Calculated properties

formula; space group; theory; calculated energy difference ΔE_g between the smallest direct and fundamental band gaps using the optimally tuned (OT) hybrid [eV]
Ca4CdO5; I4/m; an optimally tuned hybrid (PBE-based, with a spin-orbit correction); 0.40
BeAu2I4; I41/a; an optimally tuned hybrid (PBE-based, with a spin-orbit correction); 0.00
Li3InO3; R-3; an optimally tuned hybrid (PBE-based, with a spin-orbit correction); 0.18